Calculated properties

compound; system; method; remark; ¹⁷O quadrupole coupling constant (C_Q) [MHz]
a-InGaZnO₄ cooled at a rate of 3 × 10¹² K/s; "O atom (bonded to 2 Ga and 2 Zn; 3.27 Å from the defect) at an O vacancy holding one H (charge -1; as H on metal; the missing O was bonded to 2 In, 1 Ga and 1 Zn; nearest metals In at 1.3 Å, In at 2.1 Å, Ga at 2.3 Å, Zn at 2.7 Å and Ga at 3.4 Å)"; LAK on r2SCAN geometries; "such values missed their lab check; a learned potential made the glass; metals trap two of the electrons, and in HSE06 such forms are almost never as stable as charge +1"; 2.52